Computed values

When La4RhZn3 in P4/mmm is calculated with r²SCAN, the closest La–Rh contact distance is 3.11 Å and the closest La–Zn contact distance is 3.23 Å.